Computed values

With r²SCAN+U, we obtain for Cu2NiWO5 (space group P-1, No. 2) an energy of formation of -1.31 eV/atom.

Calculations on LaGaO2 (space group P2_1, No. 4) with r²SCAN yield an energy of formation of -2.72 eV/atom.

With rev-vdW-DF2, we obtain for PtP2S6 (space group C2/m, No. 12) an energy of formation of -0.19 eV/atom.

With PBEsol, we obtain for Cr2GeC (space group P63/mmc) an energy of formation of -0.16 eV/atom.